orthorhombic MgRuO<sub>4</sub> (magnesium ruthenium oxide) in Pnc2 (-0.8% isotropic strain within the (001) plane) was studied in DFT-PBEsol, where its average DOS within approximately ±0.4 eV of the Fermi level equals 0.617 states/eV per atom, its energy difference ΔE with respect to the unstrained lattice equals 0.933 meV/atom and its mean in-plane stress σ<sub>∥</sub> (positive = tensile) equals -1.843 GPa.

Within DFT (r2SCAN), W3Pt6Co2Cu in Cmmm is found to have an average DOS within approximately ±0.4 eV of the Fermi level of 0.597 states/eV per atom, a spin polarisation near the Fermi level of -27.02 %, an ω<sub>max</sub>(Γ) of the simulation cell of 235.7 1/cm, a largest on-site spin moment of 2.096 μB and a ΔH<sub>mix</sub> relative to WPt<sub>2</sub>Cu (P4/mmm) and WPt<sub>2</sub>Co (P4/mmm) of -1.167 meV/atom.

Within BEEF-vdW, trigonal Ru<sub>3</sub>TiAl<sub>2</sub> intermetallic in P-3m1 is found to have an average DOS within approximately ±0.4 eV of the Fermi level of 0.666 states/eV per atom, a VRH shear modulus G of 104.5 GPa, a VRH-averaged elastic modulus E of 267.9 GPa, an ω<sub>max</sub>(Γ) of the simulation cell of 337.4 1/cm, a ΔH<sub>mix</sub> relative to RuAl (Pm-3m) and RuTi (Pm-3m) of -47.34 meV/atom and a ν<sub>H</sub> of 0.281.

Within HSE06+D3(BJ), Nb4C2SeSTe2 in Cm is found to have an average DOS within approximately ±0.4 eV of the Fermi level of 0.166 states/eV per atom and a ΔH<sub>mix</sub> relative to Nb<sub>2</sub>CSTe (P3m1) and Nb<sub>2</sub>CSeTe (P3m1) of 1.222 meV/atom.

Within optPBE-vdW, tetragonal Ta<sub>2</sub>Nb<sub>2</sub>NiPd intermetallic in P4mm is found to have an average DOS within approximately ±0.4 eV of the Fermi level of 0.830 states/eV per atom and a ΔH<sub>mix</sub> relative to TaNbPd (P4/nmm) and TaNbNi (P4/nmm) of 3.807 meV/atom.

Within hybrid DFT (HSE06), Sc3ZrCu2 in P4/mmm is found to have an average DOS within approximately ±0.4 eV of the Fermi level of 0.746 states/eV per atom.

Within BEEF-vdW, rhombohedral In<sub>3</sub>Au<sub>3</sub>AlAs<sub>7</sub> (indium gold aluminum arsenide) in R3m is found to have an average DOS within approximately ±0.4 eV of the Fermi level of 0.461 states/eV per atom.

Within hybrid DFT (HSE06), triclinic Au<sub>5</sub>Sn intermetallic in P-1 is found to have an average DOS within approximately ±0.4 eV of the Fermi level of 0.268 states/eV per atom.

TaZr2Si3C6 in P3m1 was studied in DFT (r2SCAN) (remark: doubtful: the average over energy may be far from the value at the Fermi level itself, and can even change the other way), where its average DOS within approximately ±0.4 eV of the Fermi level equals 0.227 states/eV per atom.

LuNi2Ge2 in Fmmm was studied in AM05, where its average DOS within approximately ±0.4 eV of the Fermi level equals 0.642 states/eV per atom.

Within DFT (LDA), rhombohedral ordered LaAs<sub>0.5</sub>Sb<sub>0.5</sub> in R-3m is found to have an average DOS within approximately ±0.4 eV of the Fermi level of 0.214 states/eV per atom.

tetragonal Fe<sub>3</sub>Pd<sub>2</sub> intermetallic in I4/mmm was studied in DFT (LDA), where its average DOS within approximately ±0.4 eV of the Fermi level equals 1.029 states/eV per atom, its spin polarisation near the Fermi level equals -10.34 % and its largest on-site spin moment equals 2.664 μB.

Within DFT-PBEsol, rhombohedral ordered Ge<sub>0.5</sub>Si<sub>5.5</sub>C in R3m (-1.6% uniaxial deformation along [0001]) is found to have an average DOS within approximately ±0.4 eV of the Fermi level of 0.120 states/eV per atom, an energy difference ΔE with respect to the unstrained lattice of 3.052 meV/atom and a longitudinal stress in uniaxial tension (+) or compression (−) of -3.516 GPa.

Within DFT (LDA), orthorhombic TiMo<sub>2</sub>Ga<sub>9</sub> intermetallic in Fmmm is found to have an average DOS within approximately ±0.4 eV of the Fermi level of 0.426 states/eV per atom.

TiTaNbAl9 in Fmm2 was studied in GAM, where its average DOS within approximately ±0.4 eV of the Fermi level equals 0.270 states/eV per atom.

Within r²SCAN+D3(BJ)-ATM, TiAg in P4/mmm is found to have an average DOS within approximately ±0.4 eV of the Fermi level of 1.161 states/eV per atom.

orthorhombic Sc<sub>2</sub>AgGa<sub>3</sub> intermetallic in Pmm2 was studied in DFT-PBEsol, where its average DOS within approximately ±0.4 eV of the Fermi level equals 0.540 states/eV per atom and its ω<sub>max</sub>(Γ) of the simulation cell equals 258.5 1/cm.

trigonal SnPbGe<sub>2</sub> (tin lead germanide) in P3m1 was studied in DFT-PBEsol, where its average DOS within approximately ±0.4 eV of the Fermi level equals 0.134 states/eV per atom, its VRH shear modulus G equals 23.64 GPa, its VRH-averaged elastic modulus E equals 60.65 GPa, its second-order elastic constant C<sub>11</sub> equals 82.16 GPa, its second-order elastic constant C<sub>12</sub> equals 31.68 GPa and its second-order elastic constant C<sub>13</sub> equals 25.85 GPa.

tetragonal Hf<sub>5</sub>Ta<sub>3</sub>V<sub>4</sub> intermetallic in I4mm was studied in optB88-vdW, where its average DOS within approximately ±0.4 eV of the Fermi level equals 1.330 states/eV per atom.

Within PBEsol+U, rhombohedral Gd<sub>2</sub>Ir<sub>3</sub>Ga intermetallic in R-3m is found to have an average DOS within approximately ±0.4 eV of the Fermi level of 0.607 states/eV per atom, a spin polarisation near the Fermi level of 6.83 % and a largest on-site spin moment of 6.928 μB.

Within r²SCAN+D3(BJ), monoclinic niobium(IV) telluride is found to have an average DOS within approximately ±0.4 eV of the Fermi level of 0.391 states/eV per atom.

orthorhombic LaMn<sub>2</sub>Ge<sub>2</sub>N in Cmmm (-2% isotropic strain within the (001) plane) was studied in DFT-PBEsol, where its average DOS within approximately ±0.4 eV of the Fermi level equals 0.709 states/eV per atom, its ω<sub>max</sub>(Γ) of the simulation cell equals 605.0 1/cm, its largest on-site spin moment equals 1.870 μB, its energy difference ΔE with respect to the unstrained lattice equals 10.18 meV/atom and its mean in-plane stress σ<sub>∥</sub> (positive = tensile) equals -5.580 GPa.

Within hybrid DFT (HSE06), anti-NiAs-type niobium mononitride is found to have an average DOS within approximately ±0.4 eV of the Fermi level of 0.149 states/eV per atom.

Sr3Ca3Pt3Ag2Au in C2 was studied in rVV10, where its average DOS within approximately ±0.4 eV of the Fermi level equals 0.412 states/eV per atom.

trigonal Hf<sub>2</sub>Ta<sub>3</sub>VC<sub>6</sub> (hafnium tantalum vanadium carbide) in P3m1 was studied in SG4, where its average DOS within approximately ±0.4 eV of the Fermi level equals 0.305 states/eV per atom.

hexagonal VP (vanadium monophosphide) in P-6m2 was studied in r²SCAN+rVV10, where its average DOS within approximately ±0.4 eV of the Fermi level equals 0.427 states/eV per atom, its free-carrier plasma energy averaged over all directions equals 2.305 eV, its Drude ħω_p (ab-plane component) equals 1.991 eV, its intraband plasma frequency ω<sub>p</sub> (E ∥ c) equals 2.830 eV, its orientation-averaged ρλ product equals 31.61 10⁻¹⁶ Ω m² and its in-plane ρλ product equals 37.94 10⁻¹⁶ Ω m².

Within DFT-PBEsol, tetragonal Nb<sub>10</sub>FeRe intermetallic in I4/mmm is found to have an average DOS within approximately ±0.4 eV of the Fermi level of 0.940 states/eV per atom, a spin polarisation near the Fermi level of 3.13 %, a VRH shear modulus G of 55.47 GPa, a VRH-averaged elastic modulus E of 152.1 GPa, a second-order elastic constant C<sub>11</sub> of 274.3 GPa and a second-order elastic constant C<sub>12</sub> of 180.2 GPa.

Within DFT-PBEsol, monoclinic BaInAu<sub>2</sub>Zn<sub>2</sub> intermetallic in C2/m is found to have an average DOS within approximately ±0.4 eV of the Fermi level of 0.438 states/eV per atom and an ω<sub>max</sub>(Γ) of the simulation cell of 180.5 1/cm.

tetragonal Ti<sub>3</sub>ZnIn<sub>2</sub> intermetallic in P4/mmm was studied in r²SCAN+SOC, where its average DOS within approximately ±0.4 eV of the Fermi level equals 0.859 states/eV per atom.

orthorhombic Sn<sub>2</sub>Pb<sub>3</sub>Si<sub>3</sub> (tin lead silicide) in Amm2 was studied in rVV10, where its average DOS within approximately ±0.4 eV of the Fermi level equals 0.278 states/eV per atom.

Within DFT-PBEsol, tetragonal HfTaGa intermetallic in P4/nmm (remark: doubtful) is found to have an average DOS within approximately ±0.4 eV of the Fermi level of 0.701 states/eV per atom.

monoclinic PbSi<sub>2</sub> (lead silicide) in P2/m (keeping the SnSi<sub>2</sub> lattice) was studied in DFT (LDA), where its average DOS within approximately ±0.4 eV of the Fermi level equals 0.183 states/eV per atom.